Calculations on a Ga atom (bonded to 4 O at 1.82 to 1.88 Å) in amorphous In-Ga mixed oxide with a molar In-to-Ga ratio of 1:5 (quenched structure 6, no defects) with r2SCAN with semicore states (remark: such values missed their lab check; a learned potential made the glass; the sign means little, as η is near 1) yield a quadrupole coupling C_Q of ⁷¹Ga of 14.1 MHz.
Calculations on a Ga atom (bonded to 5 O at 1.90 to 1.96 Å) in amorphous Ga-Zn oxide (Ga:Zn = 5:1) (defect-free, quenched sample 3) with LAK on r2SCAN geometries (remark: such values missed their lab check; a learned potential made the glass) yield a quadrupole coupling C_Q of ⁷¹Ga of 19.1 MHz.
With r2SCAN with semicore states, we obtain for a Ga atom (bonded to 5 O at 1.84 to 2.19 Å) in amorphous In-Ga mixed oxide with a molar In-to-Ga ratio of 1:2 (quenched structure 7, no defects) (remark: such values missed their lab check; a learned potential made the glass) a quadrupole coupling C_Q of ⁷¹Ga of 39.3 MHz.
With r2SCAN, we obtain for a Ga atom (bonded to 4 O; 3.25 Å from the defect) (the lower in coupling of 2 such) at an O vacancy holding two H (charge 0; as two H on metals; the missing O was bonded to 2 Ga and 1 Zn; nearest metals Ga at 2.0 Å, Zn at 2.0 Å, Ga at 2.3 Å, Ga at 3.2 Å and Ga at 3.2 Å) in amorphous Ga-Zn mixed oxide with a molar Ga-to-Zn ratio of 2:1 (remark: such values missed their lab check; a learned potential made the glass) a quadrupole coupling C_Q of ⁷¹Ga of 7.0 MHz and a field-gradient asymmetry η of 0.24.